Calculated properties

Crystal & Symmetry & System & Method & Softest optical mode frequency at q = 0 (negative if unstable) [cm^-1] \\
\hline
BP & P-6m2, no. 187 & - & DFT-LDA & 41.14 \\
SnSe & - & two-dimensional structure, strained +0.75% along both in-plane axes & MACE-MPA-0 (machine-learned potential) & 42.83 \\